DFT results

amorphous mixed oxide of indium, gallium and zinc in the atomic proportions 5:1:6, Zn atom (bonded to 4 O; 2.31 Å from the defect) at interstitial H (charge -1; as a hydroxyl; nearest metals Zn at 2.3 Å, Zn at 2.6 Å, In at 2.7 Å, In at 2.9 Å and In at 2.9 Å); LAK on r²SCAN geometries (remark: such values missed their lab check; a learned potential made the glass; it may ionize in a larger cell; metals trap two of the electrons, and in HSE06 such forms are almost never as stable as charge +1; includes a lasting rearrangement of the glass); C_Q(⁶⁷Zn): -18.1 MHz
indium gallium oxide (amorphous, 2 In per 1 Ga), O atom (bonded to 3 In and 1 Ga; 2.08 Å from the defect) at an O vacancy holding two H (charge +2; as one H on metal and a hydroxyl; the missing O was bonded to 1 In and 2 Ga; nearest metals Ga at 2.0 Å, Ga at 2.1 Å, In at 2.4 Å, In at 3.0 Å and Ga at 3.7 Å); LAK on r²SCAN geometries (remark: such values missed their lab check; a learned potential made the glass); ¹⁷O quadrupolar coupling constant C_Q: -2.22 MHz
pristine CoSi2(111) terminated by a complete Si–Co–Si triple layer, O atom (in C4CoO4; bonded to C, and to Si of the surface) of reacted Co2(CO)8 (split into 2 × C4CoO4 (on Co and Si)), coverage = 0.91/nm2; RPBE ΔSCF on r²SCAN+rVV10 geometries (remark: not checked against measurements; other products may be lower); ΔEB(O 1s) + Φ(adsorbate-free surface), relative to the average over 6 O bonded to C in gaseous Co2(CO)8: -2.62 eV
near-interfacial V_O defect containing 2 added H atoms, a-Al2O3 on a-SiO2, in the amorphous Al2O3, 2.6 Å away from interface 1; HSE06 (remark: one site in one model; the passivant doesn't stay bonded at the defect; this method missed its lab check); a_iso (27Al, atom with the most spin, q = +3): 1246.4 MHz